Simulation summary

reduced-density amorphous InGaZnO4 (ρ = 5.24 g cm⁻³), O atom (bonded to 2 In and 2 Zn at 1.90 to 2.34 Å), defect-free, quenched sample 8; DFT (r2SCAN) (remark: such values missed their lab check; a learned potential made the glass); ¹⁷O quadrupolar coupling constant C_Q -3.16 MHz; η (EFG) 0.50